[PBEsol on HSE06 geometries] α-Al2O3 (No. 167), indium-for-aluminum substitution, charge -1, spin 1/2, about C3 symmetry, nucleus: Al with 6 O at 1.82 to 1.99 Å, 3.74 Å from the atom with the most spin, mean of 3 alike (remark: this charge is never the stable one): aluminum-27 nuclear quadrupole coupling eQV_zz/h = -3.43 MHz, Voronoi spin population of the atom = 0.002 electrons
[HSE06 on r2SCAN geometries] InGaZnO4 with an amorphous structure, In atom (with a share of the trapped electrons; neighbours O at 2.13, 2.18, 2.22 and 2.23 Å; nearest metal Ga at 2.63 Å; 2.56 Å from the defect) at interstitial H (charge -1; as a hydroxyl; nearest metals Zn at 2.3 Å, Ga at 2.3 Å, In at 2.6 Å, Ga at 2.7 Å and Ga at 3.2 Å) (remark: such values missed their lab check, which had only other elements; a learned potential made the glass; it may ionize in a larger cell; metals trap two of the electrons, and in HSE06 such forms are almost never as stable as charge +1; includes a lasting rearrangement of the glass; the sign means little, as η is near 1): C_Q (e²qQ/h) of ¹¹⁵In = 230 MHz, EFG tensor asymmetry = 0.86
[rev-vdW-DF2] β-Si3N4(0001) with surface densities of 6.0 nm⁻² for NH2 and 6.0 nm⁻² for NH, band of the antisymmetric N-H stretch of weakly hydrogen-bonded NH2 bonded to Si (9 modes per cell), 1.5 nm² per periodic cell: average length of the stretching bonds = 1.021 Å
[PBE0-D3(BJ)//ωB97X-D3(BJ)] gas-phase ion-pair formation e⁻ + Si(OMe)3(OEt) → Si(OMe)2(OEt)⁺ + OCH3⁻ + e⁻ (remark: not checked against measurements): 0 K thermochemical limit for the reaction = 9.71 eV
[HSE06] dangling bond on an As atom bonded to one Al, one Ga and one In, near the interface of Al2O3 with As-terminated In0.5Ga0.5As(001), 1.0 Å into the In0.5Ga0.5As from interface 2, the lower As-terminated (001) face of In0.5Ga0.5As against Al2O3, total charge 0, reaction: As-H + H′2 → As-H′ + HH′ (remark: one path at one site in one model; an end point may not be fully relaxed; the path dips below its end; not checked against measurements): E_FS relative to isolated neutral passivated site + H2(g) = 0.33 eV
[r2SCAN-D4//ωB97X-D3(BJ)] the gas-phase dissociation Nb(SiH3)F4 → NbF4 + SiH3 (remark: not checked against measurements): dissociation energy at 0 K = 1.79 eV
[PBEsol] B3-type GaN with Sc at 8.33% cation-site occupancy, zero external stress, random alloy modelled by one Ga44Sc4N48 SQS (remark: the same calculation in HSE06 missed its lab check): calculated band gap E_g (counting any defect levels) = 1.95 eV
[HSE06] amorphous In-Zn oxide (In:Zn = 1:2) (remark: a learned potential made the glass; this method's gaps are too narrow, to judge by measurements; larger cells give narrower gaps): calculated band gap with tail states = 2.04 eV
[r2SCAN-D4/SMD//B3LYP-D4] aqueous cleavage of the Si-N bond of Si(OSi(OH)3)(OH)2-NHSiH3 (a cluster model of nitride with silica on it) by water (helped by H3PO4), plus 3 explicit H2O, etchant conc. 1 M, proceeding associatively (remark: this method missed its lab check; ωB97M-V's Si-N barriers are far below those from measured etch rates): maximum Gibbs energy rise from the reactants or any minimum to a later transition state at 25 °C = 30.7 kJ/mol, log₁₀(k_TST/s⁻¹) per bond (25 °C, [etchant] = 1 M) = 7.4
[rev-vdW-DF2] Si-terminated tetragonal MoSi2(112) with adsorbed cyclo[CH2CH2CH2CH2CH2CH2]: adsorption zero-point energy difference, adsorbed minus free state = 0 eV, total net Bader charge summed over the adsorbate atoms = -0.05 e, Δφ on adsorption at 1.24 nm² per adsorbate = -0.10 eV, top harmonic vibrational frequency of the adsorbed species = 2956 1/cm
[r2SCAN ΔSCF on r2SCAN+rVV10 geometries] pristine Rh(111), Cl atom (bonded to Mo, and to Rh of the surface) of intact adsorbed MoO2Cl2, θ = 1.01 nm⁻² (remark: its lab check passed, but had no case like this; at best metastable, as a reacted form is lower): Cl 2p3/2 core-level binding energy relative to E_F (calibrated against one experimental peak) = 198.57 eV
[r2SCAN+rVV10] α-cristobalite SiO2(101) with 4.9 single silanols per nm², reaction O-GaMe2* + O3 → O-GaMe(CH2-OOOH)* (oxidant's insertion; following O-H* + GaMe3 → O-GaMe2* + CH4; the grafted Ga is bonded to one O and one OH of the surface), 1.63 nm² cell (remark: an electron probably moves on adsorption; the surface has already gained unpaired spins): ΔZPE‡ (transition state minus adsorbed state) = -0.16 eV, change in the pre-reaction adsorption energy on including ZPE = 0.03 eV
[detailed balance with unit sticking on optB88-vdW//rev-vdW-DF2] SiCl3CH2CHCH2 adsorbed on Co/Si-terminated CoSi2(110) (remark: the same calculation in rev-vdW-DF2 missed its lab check on binding energies): log₁₀ of the desorption rate coefficient in s⁻¹ at 200 °C = 4.2, log₁₀ of the desorption rate coefficient in s⁻¹ at 300 °C = 6.8, log₁₀ of the desorption rate coefficient in s⁻¹ at 400 °C = 8.6
[LAK] substitutional Mg at the Si site in an amorphous SiO2 stack between Ru(0001) electrodes with 1.1 extra O/nm², 2.8 Å from the outermost electrode plane at interface 1, site bonded to 4 O, 10.5×10¹³ cm⁻² (remark: one site in one model; another form of the defect shifts it differently; only its sign was checked against measurements): change in the barrier to electrons at the gate electrode (positive when the effective work function goes up) = 1.29 eV
[r²SCAN] amorphous In-Zn oxide (In:Zn = 1:3), In atom (bonded to 5 O; 3.90 Å from the defect) at an O vacancy (charge +2; the missing O was bonded to 2 In and 2 Zn; nearest metals In at 2.2 Å, Zn at 2.5 Å, Zn at 2.5 Å, In at 2.7 Å and In at 3.2 Å) (remark: not checked against measurements; a learned potential made the glass; without the cell's charged background, about 0.2 eV higher per unit of positive charge; with the core hole its sign may differ): initial-state ΔBE(In 1s) vs. the In mean in the defect-free film = -0.03 eV, initial-state ΔBE(In 1s) vs. the same atom without the defect = 0.11 eV
[DD-RSH-CAM] rhombohedral LiNbO3 (No. 161), chlorine interstitial (remark: this charge state isn't settled): nearest-neighbour Cl–Li distance, charge state -1 = 2.13 Å
[r2SCAN + dilute-defect thermodynamics with r2SCAN vibrations] Al3Os2 (No. 139), osmium-site vacancy (remark: this method missed its lab check on diffusion in compounds; uses lower magnetic states in which it wasn't relaxed): log10 of the equilibrium defect concentration per lattice site at 400 °C in the stoichiometric crystal = -13.8, log10 c_eq (per lattice site) at 400 °C, Al-rich by 0.2 at.% = -8.9, log10 c_eq (per lattice site) at 400 °C, Os-rich by 0.2 at.% = -18.7
[PBEsol] Al3Ir (P63/mmc), Ir on Al's site paired with one Al vacancy (remark: not checked against measurements; a lower form of the defect may exist; the crystal distorts easily, so it may depend on the cell; may not be converged with the cell's size): binding energy of the complex (energy cost of separating the pair) for Al vacancy and Ir on Al's site = -0.32 eV
[LDA + Kubo-Greenwood on PBEsol geometries] Al3Zr (No. 139), random vacancies on the Zr sublattice, D0₂₃-type, 2.9 in every 100 lattice sites, corresponding to 12% of the zirconium sites, no phonons, directionally averaged (remark: not checked against measurements): residual resistivity ρ_0 = 101 micro-ohm cm, ρ_res/c (c = defect concentration) = 35 μΩ cm per % of sites
[HSE06 ΔSCF] nitrided SiO2 on the polar faces of 4H-SiC, O atom (bonded to 2 Si at 1.66 Å with an angle of 118°; 2.6 Å from the defect's centre; 0.9 Å into the amorphous SiO2 from the interface at the Si face (0001) of 4H-SiC) at an O vacancy (charge 0; 0.9 Å into the amorphous SiO2 from the interface at the Si face (0001) of 4H-SiC) in a stack (remark: atoms' shifts narrowly missed their lab check; one small model of the interface): O 1s chemical shift from the average binding energy in the bulk-like region of the amorphous SiO2 in the absence of the defect = -0.92 eV
[r2SCAN with semicore states] Ga2O3 with an amorphous structure, O atom (bonded to 3 Ga at 1.81 to 2.04 Å), defect-free, melt-quenched sample 2 (remark: such values missed their lab check; a learned potential made the glass): electric quadrupole coupling constant C_Q of the O-17 nucleus = 5.00 MHz
[r2SCAN+rVV10] initially bare anatase TiO2(101) surface at an adsorbed HF coverage of 0.9 nm⁻², 1.16 nm² slab cell: highest occupied energy level of the slab with respect to vacuum = -7.83 eV, LUMO level of the slab relative to vacuum = -5.08 eV
[DD-PBE0 on r2SCAN geometries] an extra Cd atom in amorphous SiO2, mean over cells' lowest sites (remark: not checked against measurements; a learned potential made the glass): (2+/+) thermodynamic transition level above the valence band edge = 4.71 eV, (+/0) thermodynamic transition level above the valence band edge = 5.25 eV
[r²SCAN] a-In–Ga–Zn–O with cation ratio In:Ga:Zn = 5:1:6, O atom (neighbours Zn at 2.01 Å (which has 4 O), Zn at 2.04 Å (4 O), Zn at 2.06 Å (4 O), In at 2.08 Å (4 O); 2.42 Å from the defect) at an O vacancy holding one H (charge +1; as H on metal; the missing O was bonded to 2 In and 2 Zn; nearest metals Zn at 2.0 Å, In at 2.3 Å, Zn at 2.4 Å, In at 2.5 Å and Zn at 2.9 Å) (remark: not checked against measurements; a learned potential made the glass; without the cell's charged background, about 0.2 eV higher per unit of positive charge; with the core hole its sign may differ): initial-state ΔBE(O 1s) vs. the O mean in the defect-free film = 0.27 eV, initial-state ΔBE(O 1s) vs. the same atom without the defect = 0.54 eV